| formula | system | functional | remark | ¹⁷O quadrupole coupling C_Q (eQV_zz/h) [MHz] |
|---|---|---|---|---|
| InGaZnO4 (amorphous, quench rate = 3 K/ps) | O atom (bonded to 2 In and 1 Zn; 3.14 Å from the defect) at an O vacancy holding one H (charge +1; as H on metal; the missing O was bonded to 3 Ga; nearest metals Ga at 1.6 Å, Ga at 2.1 Å, Ga at 2.7 Å, Ga at 2.8 Å and In at 3.3 Å) | HSE06 on r²SCAN geometries | such values missed their lab check; a learned potential made the glass; includes a lasting rearrangement of the glass | 4.84 |